Simulation summary

non-crystalline In-Zn oxide of metal composition In:Zn = 1:5, Zn atom (bonded to 4 O; 3.59 Å from the defect) at an O vacancy (charge 0; the missing O was bonded to 2 In and 2 Zn; nearest metals In at 1.2 Å, Zn at 2.0 Å, In at 2.5 Å, Zn at 2.7 Å and Zn at 3.6 Å); DFT (r2SCAN) (remark: not checked against measurements; a learned potential made the glass; with the core hole its sign may differ); Zn 1s binding energy shift in the initial-state approximation, relative to the Zn mean in the pristine film 0.26 eV; initial-state Zn 1s core-level binding energy shift relative to the same atom in the defect-free structure 0.03 eV
the reaction AlCl3* → AlCl2* + Cl* on Al/Sc-terminated Al3Sc(111) precovered with 7.7 Br per nm², 1.16 nm² cell; rev-vdW-DF2 (remark: the saddle has no imaginary mode on a rigid slab); transition-state Al–Cl bond length for the bond being broken 2.79 Å; total net Bader charge of the adsorbed species in the TS geometry -0.62 e; ΔZPE‡ (forward) -0.01 eV
gaseous MgCp2, name: bis(cyclopentadienyl)magnesium; binary-encounter-Bethe (BEB) theory on Hartree-Fock orbitals with an ωB97M-V threshold (remark: this method missed its lab check); maximum total electron ionization cross section σ_max 24.2 Å²
Pca2_1 ZrO2:Ca with 3.12% Ca on the cation sublattice and 1.56% compensating plus 3.12% uncompensated V_O on the O sublattice, zero pressure, single Zr31CaO61 SQS realization, uniform (no nucleation or domain walls) switching via Pbcm with through-plane O displacement past the cations; DFT (r2SCAN) (remark: not checked against measurements); ferroelectric switching barrier 139.4 meV per formula unit; E_reversed − E_initial (dopants fixed in place) 12.4 meV per formula unit; c-axis spontaneous polarization, half the polarization change on switching 66.7 μC/cm²